First-principles data

When the (001) surface of UB2C in Pmma (12.2 Å film) is calculated with DFT-r2SCAN, the N(E) within ~0.2 eV of EF is 1.006 states/eV per atom. We ran DFT-PBEsol on a neutral V_Ta center in TaCo2B4 in Immm, #71 (35-atom supercell) and found that its N(E) within ~0.4 eV of EF is 0.472 states/eV per atom.